compound & space group & system & theory & remark & maximum zone-center phonon frequency (no LO-TO splitting) [1/cm] \\
\hline
pyrochlore Sc2Si2O7 & Fd-3m & at 8 GPa & rigid-ion Morse (force field) & without LO-TO splitting & 972 \\